| formula | space group | case | functional | remark | result |
|---|---|---|---|---|---|
| GaH<sub>2</sub> + I⁺ + 2e⁻ channel in the electron ionization of gas-phase GaH<sub>2</sub>I | - | - | r2SCAN-D4//ωB97X-D3(BJ) | not checked against measurements | thermochemical threshold energy at 0 K 13.66 eV |
| 2×1-reconstructed Si(100) with both atoms of each dimer terminated by one H apiece | - | reaction Si-H* + HfCl4 → Si-Cl* + HfHCl3 at a full inhibitor layer of butylphosphonic acid (bound by BuPO3H2 + H* → PC4H10O3* + H2; 5.1 per nm²), 1.18 nm² cell, gas at 10 Pa | transition-state theory on rev-vdW-DF2//r2SCAN+rVV10 | not checked against measurements; no saddle was found; the products lie above the transition state; with estimated vibrations | log10 of the net rate per site in s⁻¹, ignoring competing reactions (150 °C) -24.0; log10 of the net rate per site in s⁻¹, ignoring competing reactions (250 °C) -18.5; log10 of the net rate per site in s⁻¹, ignoring competing reactions (350 °C) -14.8 |
| Rh in place of one Al atom in the top plane of the Al/Ir-terminated IrAl(110) surface | - | - | r2SCAN+rVV10 on rescaled rev-vdW-DF2 geometries | the same calculation in rev-vdW-DF2 missed its lab check on pure metals | substitution energy (Rh taken from solid Rh, Al returned to solid Al) 2.88 eV; segregation energy (from the like site 4.4 Å deep, negative if this site is favored) -0.86 eV |
| the reaction SiH2Cl2* → SiH2Cl* + Cl* on Si-terminated C54-TiSi2(111) precovered with 17.6 Ti per nm² | - | 1.36 nm² cell | RPBE//rev-vdW-DF2 | the program warned about an electronic state; an adsorbed state may be short-lived; no saddle, as the path falls straight to the products; a reactant or product has no intact minimum; further bonds break past the saddle | energy of the proposed path's top above the separately adsorbed products 3.66 eV |
| Ru<sub>2</sub>Si (ruthenium silicide) | No. 62 | free-standing [001] nanowire (d = 0.45 nm), 9 atoms per repeat, as Ru6Si3 | DFT (r2SCAN) | partly reconstructed from the ideal cut; magnetic here, unlike the bulk, perhaps spuriously | mean change in bond length on relaxing from the ideal cut -5.4 %; largest distance between nuclei across the wire 2.8 Å |
| surface reaction SiCl<sub>2</sub>OCH(CH<sub>2</sub>N(CH<sub>3</sub>)<sub>2</sub>)(CH<sub>3</sub>)(ads) → dmap(ads) + SiCl<sub>2</sub>(ads) on NiSi<sub>2</sub>(111) (Si termination) | - | dmap: 1-dimethylamino-2-propoxide | harmonic transition-state theory on RPBE//rev-vdW-DF2 | - | log10 of the forward rate constant in s⁻¹ (200 °C) 4.9; log10 of the forward rate constant in s⁻¹ (300 °C) 6.2; log10 of the forward rate constant in s⁻¹ (400 °C) 7.2; log10 of the backward rate constant in s⁻¹ (300 °C, per site at unit coverages) 6.0 |
| reaction Ru(chd)(CO)3* + O* → Ru(cyclo[CH2CHCHCHCHCH])(CO)3* + OH* on Ru(10-15) | - | chd: 1,3-cyclohexadiene | RPBE//rev-vdW-DF2 | this method puts whole depositions too far uphill | reaction energy (each species adsorbed separately) -0.43 eV |
| an adatom of Ru on free-standing monolayer 2H-WSe2 | - | - | rev-vdW-DF2 | - | most stable charge with Fermi level in mid gap 0.00 e |
| CO<sub>2</sub>/Cu<sub>2</sub>O(111) adsorption system with a bare substrate | - | coverage 0.81 per nm², intact | RPBE-D3//r2SCAN+rVV10 | distant slab atoms move, so it may depend on the cell's size; the surface is metastable, as it has a lower form | adsorption energy (negative if bound) -0.15 eV |
| HfZrO<sub>4</sub> (hafnium zirconium oxide) | No. 65 | interstitial carbon atom, with the pure elements as reservoirs | r2SCAN with HSE06 band edges | a lower state may be missing; not checked against measurements | formation energy with Fermi level in mid gap 3.74 eV; most stable charge with Fermi level in mid gap 4 e |
| single-silanol-terminated (101) surface of α-cristobalite SiO<sub>2</sub> with a hydroxyl density of 4.9 nm⁻² | - | etch step (*O)3SiCl + HF(g) + H2O(g) → (*O)3SiF + HCl(g) + H2O(g) (HF replacing Cl, with H2O as the proton's relay), 1.63 nm² cell | HSE06-D3(BJ)//r2SCAN+rVV10 | - | calculated gap of the thin slab with its surface states (before the step) 7.70 eV; highest occupied level of the slab (before the step, relative to vacuum) -9.13 eV; lowest unoccupied level of the slab (before the step, relative to vacuum) -1.43 eV; calculated gap of the thin slab with its surface states (after the step, with any gaseous product gone) 7.66 eV; highest occupied level of the slab (after the step, with any gaseous product gone, relative to vacuum) -9.15 eV; lowest unoccupied level of the slab (after the step, with any gaseous product gone, relative to vacuum) -1.49 eV |
| gaseous GaHMeCl | - | name: chlorohydrido(methyl)gallium | ωB97X-D3(BJ) | - | Hirshfeld charge on the Ga atom 0.49 e; Hirshfeld charge on the lone H on the central Ga -0.11 e; Hirshfeld charge on the methyl ligand -0.12 e; Hirshfeld charge on the Cl atom -0.26 e |
| Si dangling bond back-bonded to three O atoms near the Si(001)/SiO<sub>2</sub> interface, model 2 | - | 2.6 Å into the amorphous SiO2 from interface 1, total charge 0, reaction: among the atoms of Si• + HCl, a step that breaks H-Cl and Si-H and forms Si-H and Si-Cl | RPBE + transition-state theory with a kT/h prefactor | one path at one site in one model; a more direct path may be much lower; not checked against measurements | log10 of the zero-point-corrected forward rate per second (at 125 °C) -5.1; log10 of the zero-point-corrected forward rate per second (at 400 °C) 2.5; log10 of the zero-point-corrected reverse rate per second (at 125 °C) 5.4; log10 of the zero-point-corrected reverse rate per second (at 400 °C) 8.7 |
| single Mn atom on freestanding 1H-MoSe<sub>2</sub> monolayer with one Se vacancy in the top Se layer | - | - | rev-vdW-DF2 on r2SCAN+rVV10 geometries | not checked against measurements; assumes that the spin changes freely | barrier to pass through the sheet from where it lands (from above) 2.46 eV; barrier to pass through the sheet from where it lands (from below) 0.09 eV |
| near-interfacial V_O in an amorphous Al<sub>2</sub>O<sub>3</sub>/InGa<sub>3</sub>Zn<sub>2</sub>O<sub>8</sub> bilayer, both layers amorphous | - | 1.1 Å into the amorphous InGa3Zn2O8 from interface 1, total charge 0, reaction: the O vacancy + H2 → 2 H on its cations | RPBE | one path at one site in one model; not checked against measurements | forward barrier 0.56 eV; reverse barrier 0.99 eV; reaction energy (final less initial state) -0.43 eV |
| hydroxylated monoclinic HfO2(-111), with 2.3 terminal OH and 2.3 bridging OH per nm² | - | C atom (bonded to 3 H and Si; one of 3 alike) of intact adsorbed SiMe3(OEt), coverage 0.76 per nm² | HSE06 ΔSCF on r2SCAN+rVV10 geometries | its lab check passed, but had no case like this | core-level C 1s binding energy (from the vacuum level of the adsorbate-free surface, calibrated to one measured line) 289.28 eV |